Computed values

tetragonal HoMn2Si2 in I4/mmm / r2SCAN (remark: metallic, and in good metals electrons carry most of the heat) / bulk over shear modulus: 1.46 / longitudinal sound speed: 5.98 km/s / transverse sound speed: 3.57 km/s / mean sound speed: 3.96 km/s / Debye temperature: 471 K / minimum lattice thermal conductivity: 1.2 W/(m K)
orthorhombic Nb2Au in Fmmm / r2SCAN (remark: metallic, and in good metals electrons carry most of the heat) / bulk over shear modulus: 3.59 / longitudinal sound speed: 4.53 km/s / transverse sound speed: 2.04 km/s / mean sound speed: 2.30 km/s / Debye temperature: 264 K / minimum lattice thermal conductivity: 0.71 W/(m K)